When Ca3MgRh4N4 [No. 139] is calculated with r2SCAN, the mass density is 5.604 g cm⁻³, the average nearest-neighbour interatomic distance is 2.075 angstrom, the lattice parameter a is 6.942 angstrom, the lattice parameter c is 7.528 angstrom, the average bond length from Ca to its 4 closest atoms is 2.488 angstrom and the average bond length from Mg to its 4 closest atoms is 2.357 angstrom. When KGaSnS4 [No. 82] is calculated with rev-vdW-DF2, the average electron effective mass is 0.44 m_0. When SeAsPO6F2 [P3] is calculated with LDA (remark: doubtful: it includes the strain energy of another functional's geometry), the ΔE_mix vs. P-3 SeP2O6F2 and P-3 SeAs2O6F2 is 2.364 meV/atom. When YGeNO2 [No. 74] is calculated with PBEsol (remark: without LO-TO splitting), the maximum zone-center phonon frequency (no LO-TO splitting) is 767 cm⁻¹.